{"compound": "Si on Ga's site with added H near the interface of Al2O3 on Al0.25Ga0.75N(0001)", "system": "3.4 Å into the Al0.25Ga0.75N from interface 1, the Ga face, (0001), of Al0.25Ga0.75N against Al2O3", "method": "r2SCAN", "remark": "one site in one model; the passivant doesn't stay bonded at the defect; this method missed its lab check", "bond length N-H (q = +2) [Å]": 1.014, "harmonic-approximation N-H stretch wavenumber ν̃ at q = +2 [cm^-1]": 3486, "anharmonic nitrogen-hydrogen stretching wavenumber, charge +2 [cm^-1]": 3334, "harmonic N–²H stretching frequency, charge state +2 [cm^-1]": 2547, "ν_anh(N-D), charge +2 [cm^-1]": 2465}
{"compound": "V_O with NH added, near the amorphous ZrO2/amorphous Al2O3 interface", "system": "a-Al2O3 side of interface 1, d = 0.1 Å", "method": "r2SCAN", "remark": "one site in one model; this method missed its lab check", "bond length N-H (q = 0) [Å]": 1.027, "harmonic-approximation N-H stretch wavenumber ν̃ at q = 0 [cm^-1]": 3351, "anharmonic nitrogen-hydrogen stretching wavenumber, charge 0 [cm^-1]": 3204, "harmonic N–²H stretching frequency, charge state 0 [cm^-1]": 2449, "ν_anh(N-D), charge 0 [cm^-1]": 2370}
{"compound": "an N vacancy with added H near the interface of Si3N4 on the polar faces of Al0.25Ga0.75N", "system": "1.2 Å into the amorphous Si3N4 from interface 1, the metal face, (0001), of Al0.25Ga0.75N against Si3N4", "method": "r2SCAN", "remark": "one site in one model; the passivant doesn't stay bonded at the defect; its depth differs with its charge; this method missed its lab check", "bond length N-H (q = +2) [Å]": 1.031, "harmonic-approximation N-H stretch wavenumber ν̃ at q = +2 [cm^-1]": 3146, "anharmonic nitrogen-hydrogen stretching wavenumber, charge +2 [cm^-1]": 2884, "harmonic N–²H stretching frequency, charge state +2 [cm^-1]": 2298, "ν_anh(N-D), charge +2 [cm^-1]": 2160}
{"compound": "regular Ge-Ge bond with added NH near the interface of GeO2 on Ge(001)", "system": "z = 1.1 Å into Ge, with z = 0 at interface 1", "method": "r2SCAN", "remark": "one site in one model; this method missed its lab check", "bond length N-H (q = 0) [Å]": 1.023, "harmonic-approximation N-H stretch wavenumber ν̃ at q = 0 [cm^-1]": 3396, "anharmonic nitrogen-hydrogen stretching wavenumber, charge 0 [cm^-1]": 3243, "harmonic N–²H stretching frequency, charge state 0 [cm^-1]": 2482, "ν_anh(N-D), charge 0 [cm^-1]": 2399}